{"compound": "MgBi2O5", "space_group": "No. 14", "method": "r²SCAN", "energy above the hull (EAH) [meV per atom]": 97, "cohesive energy per atom [eV per atom]": 4.04, "theoretical density [g/cm³]": 7.40, "SOC-corrected formation energy [eV per atom]": -1.362}